Measurements on CaO (rock salt, Fm-3m) find a thermal conductivity of 29 W/(m K) (293 K). With Boltzmann equation in PET-MAD, on a structure that the potential relaxed and DFT didn't, we obtain for CaO (space group Fm-3m) (temperature: 300) an average lattice thermal conductivity at 300 K from the Boltzmann transport equation with a machine-learned potential of 26.26 W/m-K, a κ$_{ph}$ at 300 K along the most thermally conductive direction, from the BTE using a machine learning potential (MLP) of 26.26 W/m-K, a lowest principal lattice thermal conductivity (LTC) at 300 K from a phonon BTE calculation with a machine learning potential (MLP) of 26.26 W/m-K, a lattice thermal conductivity anisotropy ratio κ$_{max}$/κ$_{min}$ at 300 K (BTE, machine-learned potential) of 1.00, a MLIP-BTE average κ$_{lat}$ at 300 K with no isotope scattering of 27.33 W/m-K and a mean ratio of phonon linewidth to phonon frequency at 300 K from the Boltzmann equation with MLIP force constants of 1.72 %.